DFT results

Task: estimate the DFT (r2SCAN) result for the 28 Zn atoms in amorphous In-Ga-Zn oxide (In:Ga:Zn = 2:1:2) (defect-free, quenched sample 4) (remark: not checked against measurements; a learned potential made the glass).
Answer: standard deviation of per-atom Zn 1s binding-energy shifts in the initial-state approximation 0.24 eV, minimum minus mean Zn 1s binding energy in the initial-state approximation -0.55 eV and largest upward shift of the Zn 1s core-level binding energy from its site-averaged value (initial-state model) 0.47 eV